Simulation summary

When Ta2MoMn in P4/mmm is calculated with MACE-MPA-0 (machine-learned potential), the bulk modulus B0 is 281 GPa.

When AgCu3 in R-3m is calculated with PET-OMat-S (machine-learned potential), the bulk modulus B0 is 122 GPa.

We ran PET-OMAD-S (machine-learned potential) on Y3PtZn2 in P-3m1 and found that its bulk modulus B0 is 81 GPa.

When aluminium monoxide in Immm is calculated with MACE-MPA-0 (machine-learned potential), the bulk modulus B0 is 92 GPa.

When Ti5AuIn4 in P4/mmm is calculated with PET-MAD-S 1.6 (machine-learned potential), the bulk modulus B0 is 97 GPa.

When K2Mg2AsBi in P4mm is calculated with r2SCAN, the bulk modulus B0 is 26 GPa.

When LiSr4Bi3O12 in Im-3m is calculated with MACE-MPA-0+D3(BJ) (machine-learned potential), the bulk modulus B0 is 94 GPa.

We ran PBEsol on PbCdSn2Se2S2 in C2/m and found that its bulk modulus B0 is 59 GPa.

We ran PET-MAD-S 1.6 (machine-learned potential) on Y5AgIn4 in P4/mmm and found that its bulk modulus B0 is 58 GPa.

We ran PBEsol on Ag2CuPS4 in I-4 and found that its bulk modulus B0 is 76 GPa.

We ran MACE-MPA-0+D3(BJ) (machine-learned potential) on ordered Hf0.6Zr0.4Se2 in C2/m and found that its bulk modulus B0 is 30 GPa.

We ran PET-OMat-S (machine-learned potential) on CoAuSn4 in P4/mmm and found that its bulk modulus B0 is 68 GPa.

When Al3SbAs2 in Cmcm is calculated with PBEsol, the bulk modulus B0 is 79 GPa.

When LuCuO3 in Pnma is calculated with PBEsol, the bulk modulus B0 is 148 GPa.

We ran EAM (force field) on CoAg in P-3m1 and found that its bulk modulus B0 is 141 GPa.

When YBi5Sc2O12 in P1 is calculated with SevenNet-0 (machine-learned potential), the bulk modulus B0 is 83 GPa.